First-principles data

With DFT (r2SCAN), we obtain for a Pd atom occupying a Hf lattice site (PdHf) in baddeleyite-type HfO$_2$ (net spin 1 μB at charge -3 and 0 μB at charge -4) (remark: it has rearranged away from the named sites; a lower electronic state was found; such energies were too low in their lab check) a vertical photoionization energy (electron release from charge -4) of 2.50 eV.